Simulation summary

crystal  symmetry  system  theory  remark  surface energy [J/m2]  expt.
ordered Ta0.125Nb0.875  I4/mmm, no. 139  (100) surface plane, 11.6-Å-thick slab  WC  doubtful: it includes the strain energy of another functional's geometry  2.44  -
ZnSe  R3m  (11-20) surface, 4.0 Å film  PBEsol  -  0.32  ZnSe (F-43m): surface energy = 0.6 J/m² ((110) face, fracture energy, fracture experiments)
LaYGeSe  R3m, no. 160  (11-20) surface plane, 8.4-Å-thick slab  PET-MAD-S 1.6 (machine-learned potential)  -  1.16  -
Ir3Zn  I4/mmm, no. 139  (100) surface plane, 7.6-Å-thick slab  HSE06  doubtful: it includes the strain energy of another functional's geometry  2.71  -
Co2PtNiCu4  P3m1, no. 156  (11-20) surface plane, 6.4-Å-thick slab  optB88-vdW  doubtful: it includes the strain energy of another functional's geometry  2.22  -
ordered Cd0.6Hg0.4S  Imm2, no. 44  (100) surface plane, 8.3-Å-thick slab  r2SCAN  -  0.36  -
Mg4Co  C2/c, no. 15  (001) surface plane, 3.9-Å-thick slab  HISS  doubtful: it includes the strain energy of another functional's geometry  0.82  -
LaPd7As2  I4/mmm, no. 139  (100) surface plane, 6.2-Å-thick slab  MACE-MPA-0 (machine-learned potential)  -  1.00  -
Zn2CdS3  Cmc21  (110) surface, 5.8 Å film  LDA  doubtful: it includes the strain energy of another functional's geometry  0.60  -
BaY3Ru  P63/mmc  (10-10) surface, 20.2 Å film  HSE06  doubtful: it includes the strain energy of another functional's geometry  0.54  -
Cd2HgS3  Cmc21, no. 36  (100) surface plane, 12.4-Å-thick slab  PBEsol  -  0.37  -
Au5In2Sb2  P-3m1, no. 164  (10-10) surface plane, 14.2-Å-thick slab  r2SCAN  -  0.48  -